{"formula": "monoclinic Al2AuCu8", "sg": "C2/m, monoclinic", "case": "gold-197 Mössbauer spectra", "xc": "r2SCAN", "quadrupolar splitting for Au [mm/s]": 0.51, "zz component of the Au electric-field-gradient tensor in its principal axis system [×10²¹ V/m²]": 4.21, "EFG asymmetry (Au)": 0.92}
{"formula": "α-NaVO3", "sg": "C2/c", "case": "at 300 K", "xc": "r2SCAN", "median heat-carrier MFP [nm]": 4.2, "median τ of heat-carrying phonons [ps]": 1.1}
{"formula": "orthorhombic CoFeS2", "sg": "Aem2, orthorhombic", "xc": "r2SCAN+rVV10", "u_rms(Co) along a at 298 K [Å]": 0.093, "rms displacement of Co along the b axis at 298 K [Å]": 0.092, "u_rms of Co along c at 298 K [Å]": 0.134, "u_rms(Fe) along a at 298 K [Å]": 0.087, "rms displacement of Fe along the b axis at 298 K [Å]": 0.083, "u_rms of Fe along c at 298 K [Å]": 0.126}
{"formula": "BaLa2Ir", "sg": "R3m", "xc": "r2SCAN", "Ba–La nearest-neighbor distance [Å]": 4.31}
{"formula": "orthorhombic Hf2IrNi5", "sg": "Pbam, orthorhombic", "xc": "r2SCAN", "zz component of the Hf electric-field-gradient tensor in its principal axis system [×10²¹ V/m²]": 2.84, "EFG asymmetry (Hf)": 0.31, "Hf NQCC (absolute value) [MHz]": 231, "Hf NQR frequency ν_NQR (highest line) [MHz]": 49.0, "zz component of the Ir electric-field-gradient tensor in its principal axis system [×10²¹ V/m²]": -15.1, "EFG asymmetry (Ir)": 0.27}
{"formula": "MnCr2HfS6", "sg": "R3", "xc": "r2SCAN", "T_Curie [K]": 105, "mean-field ordering temperature [K]": 171, "asymptotic Curie temperature [K]": -107, "energy span of the magnon dispersion [meV]": 40, "spin-wave stiffness [meV Å²]": 457, "exchange constant A [pJ/m]": 0.98}
{"formula": "monoclinic Hg2IrLi2O6", "sg": "C2/m, monoclinic", "xc": "r2SCAN", "abs(m_spin) on Ir (SOC) [μ_B]": 0.16, "total spin magnetization with SOC [μB per formula unit]": 0.49}
{"formula": "tetragonal MnPd5Zn2", "sg": "I4/mmm, tetragonal", "xc": "r2SCAN + SOC", "Mn orbital moment for magnetization along the c axis [μ_B]": 0.014, "Mn orbital moment for magnetization along the a axis [μ_B]": 0.014}
{"formula": "In0.3125Al0.6875N/Al0.0625Ga0.9375N on In0.3125Al0.6875N(0001)", "xc": "HSE06 + SOC", "remark": "this method failed a lab check: barrier for holes", "valence band offset of In0.3125Al0.6875N with respect to Al0.0625Ga0.9375N [eV]": -0.240}
{"formula": "tetragonal CoMo4Ta5", "sg": "P4/mmm, tetragonal", "xc": "r2SCAN", "stiffness coefficient c44 [GPa]": 50.0}
{"formula": "CuZn2AlSe4", "sg": "I-42m", "xc": "GW (G0W0@r2SCAN)", "calculated E_gap [eV]": 2.5}
{"formula": "Fd-3m ScNi2(110) on P3121 BeF2(10-10)", "xc": "r2SCAN+rVV10", "closest atomic contact across the interface [Å]": 2.04, "interface dipole barrier [eV]": 0.04}
{"formula": "Ni2GeSi", "sg": "P21/m", "case": "neutral Si vacancy, Si-rich", "xc": "r2SCAN", "remark": "ends as Ge on Si's site, 4.6 Å from a vacancy of Ge", "change in total magnetization [μ_B]": 0.0}
{"formula": "Ga5As3Se3", "sg": "Pmm2", "xc": "r2SCAN+rVV10", "one-dimensional r.m.s. amplitude of vibration of gallium atoms at 0 K [Å]": 0.044, "one-dimensional r.m.s. amplitude of vibration of arsenic atoms at 0 K [Å]": 0.040, "one-dimensional r.m.s. amplitude of vibration of selenium atoms at 0 K [Å]": 0.045}
{"formula": "I41md NbAs(001) on P-4m2 InGaAs2(100) [zincblende (110)]", "xc": "r2SCAN+rVV10", "remark": "this method failed a lab check: work of separation", "separation work [J/m2]": 0.74}
{"formula": "orthorhombic Gd3Os", "sg": "Pnma, orthorhombic", "case": "osmium-189 Mössbauer spectra", "xc": "r2SCAN", "nuclear quadrupole coupling constant of osmium [mm/s]": 9.89, "zz component of the Os electric-field-gradient tensor in its principal axis system [×10²¹ V/m²]": 13.9, "EFG asymmetry (Os)": 0.13}
{"formula": "rhombohedral Bi6IrO12", "sg": "R-3, rhombohedral", "xc": "r2SCAN", "Ir NQCC (absolute value) [MHz]": 88.7, "Ir NQR frequency ν_NQR (highest line) [MHz]": 44.3}
{"formula": "FeAuI4", "sg": "I-4", "xc": "r2SCAN+U+rVV10", "zz component of the Au electric-field-gradient tensor in its principal axis system [×10²¹ V/m²]": -0.126, "EFG asymmetry (Au)": 0.00, "Au NQCC (absolute value) [MHz]": 1.67, "Au NQR frequency ν_NQR (highest line) [MHz]": 0.835}
{"formula": "cubic BaIrP", "sg": "P213, cubic", "xc": "r2SCAN", "zz component of the Ir electric-field-gradient tensor in its principal axis system [×10²¹ V/m²]": 35.3, "EFG asymmetry (Ir)": 0.00}
{"formula": "monoclinic GeO5Sc2", "sg": "C2/c, monoclinic", "xc": "r2SCAN", "electron polaron mass [m_e]": 2.4}
{"formula": "monoclinic BaInIr", "sg": "C2/m, monoclinic", "case": "iridium-193 Mössbauer spectra", "xc": "r2SCAN", "quadrupolar splitting for Ir [mm/s]": 2.61, "zz component of the Ir electric-field-gradient tensor in its principal axis system [×10²¹ V/m²]": 16.6, "EFG asymmetry (Ir)": 0.35}
{"formula": "P42/mnm FeF2(101) on Cmc21 Si2N2O(100)", "xc": "r2SCAN+rVV10", "separation work [J/m2]": 2.39, "interface dipole barrier [eV]": 0.48}
{"formula": "monoclinic ordered Cd0.5Zn0.5Te0.75Se0.25", "sg": "C2, monoclinic", "xc": "r2SCAN+rVV10", "u_rms(Cd) along a at 298 K [Å]": 0.145, "rms displacement of Cd along the b axis at 298 K [Å]": 0.139, "u_rms of Cd along c at 298 K [Å]": 0.139, "u_rms(Zn) along a at 298 K [Å]": 0.128, "rms displacement of Zn along the b axis at 298 K [Å]": 0.132, "u_rms of Zn along c at 298 K [Å]": 0.132}
{"formula": "Mn2CoIr9", "sg": "P4/mmm", "xc": "r2SCAN + SOC", "Co orbital moment for magnetization along the c axis [μ_B]": 0.064, "Co orbital moment for magnetization along [110] [μ_B]": 0.049}